We ran LAK on r2SCAN geometries on an O atom (bonded to 1 In and 2 Zn at 1.92 to 2.04 Å) in low-density a-InGaZnO4 (ρ = 4.75 g/cm³) (pristine, quenched model 1) (remark: such values missed their lab check; a learned potential made the glass) and found that its ¹⁷O NMR quadrupolar coupling parameter C_Q is -3.44 MHz.